According to optB88-vdW on rev-vdW-DF2 geometries, an ordered monolayer of the carboxylic acid C12H22O2 (R-COOH → RCOO* + H*, R = undec-10-enyl, H* on a surface anion) on unmodified WO₃(001) in the monoclinic phase (remark: this kind of calculation missed its lab check; at one density or more, protons moved, so the layer isn't quite the equation's product) has a surface density that minimises the energy per molecule, of the two values 1.84 and 3.69 of 3.69 molecules/nm².
According to PBEsol on r2SCAN geometries, an extra Ir atom in amorphous GeO2 (charge +3, Fermi level at mid-gap, mean over cells' lowest sites) (remark: not checked against measurements; a learned potential made the glass) has a solution energy referenced to bulk Ir of 5.01 eV and a solution energy relative to a free Ir atom of -3.36 eV.
At the r2SCAN+rVV10 level, a Cl atom (bonded to La of the surface; accepting 3 H bonds from O) of reacted Cl2 (split into 2 × Cl (on La)) on hydroxylated (0001) surface of hexagonal La₂O₃ with 10.0 OH groups per nm² (surface coverage 0.83 nm⁻²) (remark: one of several forms of this termination; the surface is metastable, as it has a lower form; other products may be lower) shows a Cl(adsorbate)-La(surface) bond distance of 3.02 angstrom, a minimum H···A hydrogen-bond distance with this atom as acceptor A and O as donor of 2.15 angstrom and a z coordinate relative to the highest non-hydrogen atom of the slab without adsorbate of 1.3 angstrom.
At the HSE06 ΔSCF on r2SCAN geometries level, an O atom (neighbours Zn at 1.90 Å (which has 4 O), Zn at 1.96 Å (4 O), Zn at 1.98 Å (3 O), Zn at 2.01 Å (4 O); H at 2.27 Å; 2.27 Å from the defect) at interstitial H (charge -1; as H on metal; nearest metals Zn at 1.6 Å, Zn at 1.7 Å, Zn at 2.4 Å, Zn at 2.5 Å and In at 3.1 Å) in a-InZnO (In:Zn = 1:5) (remark: not checked against measurements; a learned potential made the glass; usually not the lowest form at this charge; without the cell's charged background, about 0.2 eV higher per unit of positive charge) shows an oxygen 1s core-level binding energy minus its mean value in the film without defects of 0.12 eV.
At the r2SCAN+rVV10 level, Mn on Pt's site in free-standing monolayer 1T-PtSe2 (remark: such values missed their lab check) shows a (0/−1) CTL above the VBM of 1.51 eV, a (0/−1) CTL below the CBM of 0.07 eV, an ε(0/-1) vs. vacuum of -4.44 eV, a (−1/−2) CTL above the VBM of 2.34 eV, a (−1/−2) CTL below the CBM of -0.77 eV and an ε(-1/-2) vs. vacuum of -3.61 eV.
According to r2SCAN ΔSCF on HSE06 geometries, an N atom (bonded to 1 B at 1.51 Å and 2 Si at 1.74 to 1.77 Å; bonded to the added B; 2.8 Å into the amorphous Si4O5N2 from the interface) at a Si dangling bond (backed by two N and one O) with B in place of the Si (charge 0; 4.0 Å into the amorphous Si4O5N2 from the interface) in a stack of Si4O5N2 on Si(001) (remark: atoms' shifts narrowly missed their lab check; one small model of the interface) has a XPS binding-energy shift of N 1s from the same atom's defect-free value of 0.22 eV.
According to r2SCAN-D4//ωB97X-D3(BJ), the protonolysis reaction SiH₂I₂(g) + (CH₃)₃CNH₂(g) → SiHI₂NHC(CH₃)₃(g) + H₂(g) has a H(products) − H(reactants) at 298 K of -62.3 kJ mol⁻¹.
According to PBEsol ΔSCF on r2SCAN+rVV10 geometries, a Mo atom (in ClMoO2; bonded to 2 O and Cl, and to Si of the surface) of reacted MoO2Cl2 (split into ClMoO2 (on Si) and Cl (on Si)) on adsorbate-free Si(100) with buckled Si-Si dimers in a p(2×2) arrangement (surface coverage 0.85 nm⁻²) (remark: not checked against measurements; other products may be lower; less sure, as electrons probably drifted into a level that the hole pulls down; about the mean of a spin-split line; less sure for a transition metal in a compound) has a Mo 3d5/2 core-level shift relative to Mo bonded to 2 O and 2 Cl in gas-phase MoO₂Cl₂ of -5.01 eV.